Simulation summary

Co(0001) with adsorbed SiH2I2 and no other surface species or termination layer, non-dissociative adsorption, θ = 1.19 nm⁻² by r²SCAN+rVV10 (remark: at best metastable, as a reacted form is lower in r2SCAN+rVV10) -> shortest I-Co bond length between adsorbate and surface 2.68 angstrom, largest change in iodine-silicon bond length on adsorption 0.099 angstrom, largest change in silicon-hydrogen bond length on adsorption 0.010 angstrom